Calculated properties

According to HSE06, Ti6WIr5 (Cmmm) has a theoretical bandgap of 0.00 eV.
According to PBEsol, monoclinic Ca1 Mg1 N3 P1 (No. 8) (1 + 1 superlattice) has a formation energy per atom of -1.07 eV per atom.
At the r2SCAN level, tetragonal Al1 Co4 Fe2 Ga1 (No. 129) (2 + 2 superlattice) shows a formation energy per atom of -0.35 eV per atom.
According to PET-OMAD-S (machine-learned potential), trigonal Ag2 As1 Ca1 P1 Sr1 (No. 156) (1 + 1 superlattice) has an incompressibility of 59 GPa.
At the LAK level, W3Ge (Pm-3n) shows a density of electronic states g(E) within roughly 0.4 eV on either side of the Fermi level of 0.436 states/eV per atom.
According to r2SCAN, tetragonal Co6 Ni1 Pt1 (No. 123) (1 + 1 superlattice) has a formation energy per atom of -0.01 eV per atom.
According to r2SCAN, hexagonal Au2 In1 Sn1 (No. 187) (1 + 1 superlattice) has a Debye temperature from elastic constants of 166.7 K.
At the rev-vdW-DF2 level, TiSnSe4 (C2/m) shows a density of electronic states g(E) within roughly 0.4 eV on either side of the Fermi level of 0.405 states/eV per atom.
According to r2SCAN, orthorhombic Ga1 In3 Pd1 Pt1 (No. 67) (1 + 1 superlattice) (remark: doubtful) has a density of electronic states g(E) within roughly 0.4 eV on either side of the Fermi level of 0.333 states/eV per atom.
According to PBEsol, orthorhombic Ba1 Cs2 Sb2 Sr1 (No. 49) (1 + 1 superlattice) has an electron band mass of 0.24 m0.
According to HSE06, monoclinic Ag1 Al2 Br1 S3 (No. 8) has a calculated density of 3.331 g/cm³, an avg. NN distance r_NN of 2.288 Å, a lattice parameter a of 12.66 Å, a cell length b of 3.696 Å, a lattice parameter c of 7.278 Å and an angle between the a and c axes of the conventional cell of 98.29 deg.
According to rVV10, an ultrathin sheet of Pb1 Se2 Sn1 (two layers, turned 180°, Pb over Se) has a theoretical bandgap of 0.00 eV.
At the PBEsol+D3(BJ) level, monoclinic ordered InSe₀.₅S₀.₅ (No. 10) (1 + 1 superlattice) shows an electron band mass of 0.28 m0.
According to LDA, HfZrB4 (P6/mmm) (1 + 1 superlattice) has a volume per atom of 9.7 A^3/atom.
According to PBEsol, orthorhombic Co1 Fe1 Mn2 (No. 38) (1 + 1 superlattice) has a volume per atom of 10.1 A^3/atom.
At the OFR2 level, Nb6AlSb (F4132) (2 + 2 superlattice) shows a density of electronic states g(E) within roughly 0.4 eV on either side of the Fermi level of 1.147 states/eV per atom.
At the TASK level, monoclinic Ge2 S1 Se1 Sn2 Te2 (No. 7) (2 + 2 superlattice) shows a theoretical bandgap of 0.79 eV.
At the PET-OMat-S (machine-learned potential) level, tetragonal Au3 Ga1 Se4 (No. 121) shows a formation energy per atom of -0.14 eV per atom.
According to PBEsol, cubic I6 K2 Ru1 (No. 225) has a formation energy per atom of -0.84 eV per atom.
At the v2-sregTM level, an ultrathin sheet of C1 Nb1 Se2 Ta1 (two layers, parallel, Se over Nb) (remark: doubtful) shows a WF of 5.13 eV.
At the PBEsol level, monoclinic Cs2 Ni1 Rh1 S4 (No. 10) (1 + 1 superlattice) shows a density of electronic states g(E) within roughly 0.4 eV on either side of the Fermi level of 0.384 states/eV per atom, a degree of spin polarisation around E_F of 41.27 % and a highest spin magnetic moment among all atomic sites of 0.602 μB.
At the HSE06 level, tetragonal Ge1 Si1 Y1 (No. 119) (1 + 1 superlattice) shows a theoretical bandgap of 0.00 eV.
At the PET-OMAD-S (machine-learned potential) level, orthorhombic As1 P1 Sb1 Y3 (No. 59) (2 + 2 superlattice) shows a VRH shear modulus G of 44.87 GPa, a Young's modulus (Voigt–Reuss–Hill average) of 111.9 GPa, a ν_VRH of 0.247, a longitudinal sound velocity v_l (polycrystalline) of 4.915 km s⁻¹, a transverse wave speed c_T in a polycrystalline solid of 2.848 km s⁻¹ and a Debye temperature from elastic constants of 323.0 K.
According to PET-MAD-S 1.6 (machine-learned potential), tetragonal Ag1 Cu2 I4 (No. 111) has a formation energy per atom of -0.38 eV per atom.